DFT results

With r2SCAN, we obtain for HfTiPt3 [Cmcm] a mean distance from Ti to its 14 nearest neighbours of 2.987 Å.

With r2SCAN, we obtain for Hf4Ti2PdSb [Pm] a mean distance from Ti to its 14 nearest neighbours of 3.118 Å and a mean distance from Hf to its 14 nearest neighbours of 3.124 Å.